HSE06 on r2SCAN geometries run on low-density a-InGaZnO4 (ρ = 4.75 g/cm³), O atom (bonded to 2 Ga and 1 Zn at 1.81 to 1.88 Å), defect-free, quenched sample 2 (remark: such values missed their lab check; a learned potential made the glass) finished: oxygen-17 quadrupolar coupling C_Q = 6.44 MHz